First-principles data

With PBE0@PBE, we obtain for the (10-10) facet of Al<sub>5</sub>GaN<sub>6</sub> [P31m] (slab thickness = 9.4 Å) an ionization energy of 7.14 eV. With DFT-LDA, we obtain for V substituting for Ta (site 1 of 5) in Ta5NbC3 [Cm] (20% V) a density of states within about 0.4 eV of the Fermi level of 0.410 states/eV per atom. Calculations on Au<sub>3</sub>InO<sub>2</sub> [Pmma] with r2SCAN meta-GGA yield a density of states within about 0.4 eV of the Fermi level of 0.155 states/eV per atom. Calculations on a thin (10-10)-oriented layer of NiAs (nickel arsenide) (ca. 9 Å thick) with r²SCAN+rVV10 yield a density of states within about 0.2 eV of the Fermi level of 0.663 states/eV per atom. Calculations on Bi<sub>2</sub>Ni [C2/m] with DFT (PBE) yield a shortest distance between two atoms of 2.625 Å. With r2SCAN meta-GGA, we obtain for the (11-20) facet of CdCaGeP<sub>2</sub> [P6<sub>3</sub>mc] (slab thickness = 7.9 Å) an electron affinity of 4.66 eV. With DFT-LDA, we obtain for the (100) facet of Al<sub>3</sub>Ga<sub>2</sub>InSb<sub>6</sub> [C2] (slab thickness = 6.7 Å) (remark: doubtful: it includes the strain energy of another functional's geometry) a surface energy of 0.69 J/m². Calculations on the neutral copper interstitial (Cu<sub>i</sub>) in SnTe<sub>2</sub> (tin ditelluride) [I4<sub>1</sub>/amd] (24 atoms per supercell) with DFT-LDA yield a density of states within about 0.4 eV of the Fermi level of 0.635 states/eV per atom. Calculations on the (010) facet of ordered Ge<sub>0.5</sub>Si<sub>0.5</sub>O<sub>2</sub> [Cmmm] (slab thickness = 15.3 Å) with HSE03 yield an ionization energy of 8.70 eV. Calculations on ordered Al<sub>0.25</sub>Ga<sub>0.75</sub>As [Pm-3m] with DFT (PBE) yield a bulk modulus of 75 GPa. With rSCAN, we obtain for an atomically thin sheet of Ge<sub>2</sub>PBr [Pmn2<sub>1</sub>] (1L) an electron affinity of 4.32 eV. With DFT (PBEsol), we obtain for a sheet of WMoSe4 an ionization energy of 5.24 eV.